Computed values

* Bi1 Sb1 Se2 Te1 [Cm]: r2SCAN+D3(BJ) average distance from Sb to its 6 nearest neighbors 2.959 angstrom, average distance from Bi to its 6 nearest neighbors 3.000 angstrom
* Se5 Sn3 Te1 [R3]: rVV10 (remark: doubtful: it relaxed to a cell whose proportions differ from the given one's by over 8%) lowest ω_opt(Γ) (< 0 if imaginary) 49.08 cm-1
* Ga2 Po1 Se4 [I4/m]: GGA-PBEsol static dielectric constant κ 16.3
* Co1 Ta2 W1 [Fm-3m]: AM05 volume per atom 15.2 A^3/atom
* ordered Ba0.5Ca0.5Te [P4/mmm]: DFT-LDA computed Eg^dir 1.243 eV
* Mo1 Rh1 V2 [Fm-3m]: GGA-PBEsol volume per atom 13.6 A^3/atom
* F6 Hg1 K1 Li1 [P312]: DFT-LDA formation energy -2.06 eV per atom
* Al3 Ba1 In1 [F222]: GGA-PBEsol (remark: doubtful) density of states within about 0.4 eV of the Fermi energy 0.287 states/eV per atom
* Hf1 Zn3 [Pm-3m]: RPA@r2SCAN formation energy -0.16 eV per atom
* Cs1 H2 I1 [Pmmn]: HISS computed E_gap 5.84 eV
* Cu2 Hg1 S2 Se2 Si1 [Fmm2]: GAM (remark: doubtful) hole effective mass (harmonic mean over directions) 0.388 m₀
* chalcopyrite magnesium germanium arsenide: r2SCAN+D3(BJ)-ATM formation energy -0.35 eV per atom
* Ag4 Au1 Ca1 [R3m]: r2SCAN meta-GGA theoretical density 9.324 g/cm^3, avg. NN distance rNN 2.906 angstrom, cell parameter a 5.515 angstrom, c-axis lattice parameter 13.56 angstrom, average distance from Au to its 6 nearest neighbors 2.764 angstrom, average distance from Ag to its 6 nearest neighbors 2.876 angstrom
* Al2 Au1 Mg4 Pt3 [C2]: r2SCAN meta-GGA average distance from Al to its 4 nearest neighbors 2.486 angstrom
* YFeB2O6 [R-3]: r2SCAN meta-GGA (remark: not the ground state) electron band mass 3.42 m₀
* Ga1 Li3 [Fm-3m]: MACE-MPA-0 (machine-learned potential) volume per atom 16.3 A^3/atom